DFT results

Calculations on a scandium substitutional on magnesium in ordered Mg0.5Zn0.5O in Pmc2_1 (atomically ordered alloy) with DFT-r2SCAN yield a Bader charge on Sc for defect charge state q = +1 of 2.03 e.

With DFT-r2SCAN, we obtain for Sc on Ta's site in B-Ta2O5 in C2/c a Bader charge on Sc for defect charge state q = 0 of 2.13 e, a Bader charge on Sc for defect charge state q = -1 of 2.15 e and a Bader charge on Sc for defect charge state q = -2 of 2.14 e.